When Ba3CaRh2O9 in P-3m1 is calculated with PBEsol+DMFT, the highest long-lived on-site d-electron moment in the paramagnetic (PM) phase is 0.982 Bohr magnetons and the largest instantaneous d-shell magnetic moment is 1.712 Bohr magnetons.
We ran DFT (LDA) on Ga_Sn (site 2 of 4) in Sn4Si3Ge5 in Cm (with 6.25% gallium) and found that its density of electronic states g(E) within roughly 0.4 eV on either side of the Fermi level is 0.100 states/eV per atom.
We ran r²SCAN+SOC on Cd2Hg2ZnS5 in Cm and found that its calculated smallest valence-to-conduction band gap at the same k-point is 0.847 eV.
When Lu8C3N in R-3m is calculated with DFT (PBEsol), the density of electronic states g(E) within roughly 0.4 eV on either side of the Fermi level is 0.635 states/eV per atom.
We ran OFR2 on Y3Ru2In in P4/mmm and found that its density of electronic states g(E) within roughly 0.4 eV on either side of the Fermi level is 0.538 states/eV per atom.
We ran hybrid DFT (HSE06) on the Zr2GaC(11-20) surface in R3m (9.9 Å thick) and found that its calculated Eg is 0.0 eV.
When HfTiSnS6 in P1 is calculated with PET-OMat-S+D3(BJ) (machine-learned potential), the cell volume per atom is 21 Å^3/atom.
We ran DFT (r2SCAN) on the La2Y3(0001) surface in R-3m (14.5 Å thick) and found that its work function φ is 3.5 eV.
When HgBiAs in P3m1 is calculated with DFT (PBEsol) (remark: without LO-TO splitting), the highest Γ-point phonon frequency is 142 cm⁻¹.
When the Ba2CdAsBi(1 1 0) surface in Cmc21 (13.7 Å thick) is calculated with hybrid DFT (HSE06), the mean nearest-neighbor separation is 2.935 angstrom, the film thickness (nucleus to nucleus) is 13.52 angstrom and the separation of the closest pair of atoms is 2.644 angstrom.
When Sn2Pt2SSe7 in P1 is calculated with GW (G₀W₀@r²SCAN), the calculated largest gap near EF is 1.151 eV and the calculated gap between the highest occupied and lowest unoccupied levels is 1.151 eV.
When the Ca4Ag2Ga(0001) surface in R-3m (8.3 Å thick) is calculated with HISS, the calculated Eg is 0.0 eV.
We ran mTASK on Sb substituting for Si in ilmenite-type ZnSiO3 in R-3 (1 in 8) and found that its calculated largest gap near EF is 3.223 eV and its calculated gap between the highest occupied and lowest unoccupied levels is 0.640 eV.
When Hf_Ti in ordered Zr0.5Ti0.5SiO4 in Cm (sublattice concentration 1/4) is calculated with PET-OMat-S (machine-learned potential), the energy of substitution is -1.6 eV.
When Zn_i[0] in Hg3Zn3Se4Te2 in Cm (relative to the pure elements, supercell of 36 atoms) is calculated with PET-OMat-S (machine-learned potential), the formation energy is 0.5 eV.
We ran HSE12s on the (110) surface of La2CoPtGe4 in Amm2 (4.6 Å film) and found that its calculated Eg is 0.0 eV.
When a neutral Cr vacancy (site 1 of 3) in Ta3VCr7Al in P3m1 (36-atom cell, from the pure elements) is calculated with DFT (LDA) (remark: doubtful: it includes the strain energy of another functional's geometry), the formation energy is 3.1 eV.
When HfTiGaSi2 in Cm is calculated with DFT (r2SCAN), the volumetric mass density is 7.366 g/cm3, the mean nearest-neighbor separation is 2.519 angstrom, the average distance between Hf and its 8 nearest neighbours is 2.767 angstrom and the average distance between Ti and its 8 nearest neighbours is 2.735 angstrom.
We ran DFT (r2SCAN) on Mg3Zr2 in R-3m and found that its density of electronic states g(E) within roughly 0.2 eV on either side of the Fermi level is 0.627 states/eV per atom.
When Ti substituting for Zr in CaZrP2 in R-3m (1 in 7) is calculated with r²SCAN+D3(BJ)-ATM, the energy of substitution is 1.1 eV.
When La2Ir3PtSn4 in P-4m2 is calculated with r²SCAN+SOC, the density of electronic states g(E) within roughly 0.4 eV on either side of the Fermi level is 0.612 states/eV per atom.
When MoSi3C4 in Pmm2 is calculated with DFT (LDA), the bulk modulus is 227 GPa.
We ran BEEF-vdW on a (11-20)-oriented film of PtFeO2 (roughly 8 angstroms thick, using the ordered phase's crystallographic axes) and found that its density of electronic states g(E) within roughly 0.2 eV on either side of the Fermi level is 0.808 states/eV per atom, its spin polarization near the Fermi level is -21.93 % and its highest spin magnetic moment among all atomic sites is 3.079 Bohr magnetons.
We ran DFT (r2SCAN) on Cd_Au (14-fold site) in LaScAu4In2 in R-3m (sublattice concentration 1/16) and found that its lattice constant a is 4.829 angstrom, its c is 25.60 angstrom, its mean dopant–neighbour distance over the 14 closest atoms is 3.157 angstrom and its volume change per atom is 0.547 %.